First-principles data

V₂OF₄ (P-1, no. 2), Sn_V, on 1 of 8 sublattice sites | HSE | calculated widest gap near the Fermi level 2.397 eV | calculated gap between filled and empty levels 2.397 eV | net spin moment of the cell 13 μB | largest spin moment on one atom 1.648 μB
Pt₅Ni₄ (C2/m, no. 12), (001) surface, thickness t = 22.7 Å | r²SCAN | net moment 0.60 μB per atom
Rh₂NiAl₄ (R-3m, no. 166), (0001) surface, thickness t = 13.3 Å | HSE | work function 4.32 eV
Zr2MoRh (P4/mmm), neutral Rh vacancy, 32-atom cell | r²SCAN+D3(BJ)-ATM+SOC | density of states within about 0.4 eV of the Fermi level 0.814 states/eV per atom
TiGeO4 (Pmc21), Cl substituting for O (next to 2 Ge and 1 Ti), 1 in 16 | r²SCAN50 (remark: doubtful: a hybrid seldom loses a moment, so this one has probably kept a false state from its start) | calculated widest gap near the Fermi level 6.079 eV | calculated gap between filled and empty levels 0.000 eV | net spin moment of the cell 0.000 μB | largest spin moment on one atom 0.000 μB
Ba4As (I4/m) | GGA-PBEsol | density of states within about 0.4 eV of the Fermi level 1.073 states/eV per atom
Y₃Cu₂ (Cmmm, no. 65), (110) surface, thickness t = 12.7 Å | GGA-PBEsol | density of states within about 0.2 eV of the Fermi level 1.091 states/eV per atom
hexagonal tungsten disilicide, Pt_W, on 1 of 9 sublattice sites | MS-B86bl (remark: doubtful: it includes the strain energy of another functional's geometry) | substitution energy 1.85 eV
InAl2P2As (Cm) | r²SCAN | hole mass (harmonic mean over directions) 0.309 m_e
W₂CoPt (I4/mmm, no. 139), neutral W_Pt, 36-atom supercell, referenced to the pure elements | r²SCAN+rVV10 | defect formation energy 1.68 eV
GaAl₅P₂As₄ (P3m1, no. 156), neutral Al_P (next to 4 Al), 48-atom supercell, referenced to the pure elements | LDA (remark: doubtful: it includes the strain energy of another functional's geometry) | defect formation energy 3.67 eV
TaNi₂Al₅ (I4/mmm, no. 139), (100) surface, thickness t = 5.9 Å | r²SCAN | surface energy 1.91 J/m²
InAl₂As₃ (Cmc2₁, no. 36), (100) surface, thickness t = 12.3 Å | HSE | mean distance to the nearest neighbour 2.465 Å | distance between the film's outermost nuclei 10.89 Å | shortest distance between two atoms 2.398 Å
Sn2PbCd2S5 (C2/m) | r²SCAN | mean electron mass 0.28 electron masses
ScPoBr (Pmmn, no. 59), neutral Po_Br, 24-atom supercell, referenced to the pure elements | r²SCAN+D3(BJ) | defect formation energy 2.66 eV
monoclinic lanthanum tantalate, Sr_La, on 1 of 4 sublattice sites | SevenNet-l3i5 (machine-learned potential) | substitution energy 3.50 eV
CoMnO3 (R-3), V substituting for Mn, 1 in 8 | r²SCANh | calculated gap between filled and empty levels 1.552 eV | net spin moment of the cell 2 μB | largest spin moment on one atom 2.682 μB
Cs3PtH5 (P4/mbm), Ag substituting for Pt, 1 in 4 | HSE (remark: doubtful) | calculated widest gap near the Fermi level 1.359 eV
Y₉Al₃S₂O (P-3m1, no. 164) | AM05 (remark: doubtful: it includes the strain energy of another functional's geometry) | energy of formation -1.01 eV per atom
CaHgI₂ (R-3m, no. 166) | HSEsol | calculated band gap 4.21 eV
Ag₂Cu₃Al, slab model of the (001) surface, slab thickness of about 13 Å, surface indexed in the ordered cell | WC | calculated band gap 0.00 eV
Ag₃SiTe₄ (Pmn2₁, no. 31) | GGA-PBEsol | lattice constant a 8.494 Å | lattice constant b 7.574 Å | lattice constant c 7.288 Å
KInGe₂O₆ (C2/c, no. 15), (001) surface, thickness t = 8.2 Å | GGA-PBEsol | electron affinity 4.86 eV
YNiSn (P31m, no. 157), In_Sn, on 1 of 9 sublattice sites | r²SCAN | density of states within about 0.4 eV of the Fermi level 0.467 states/eV per atom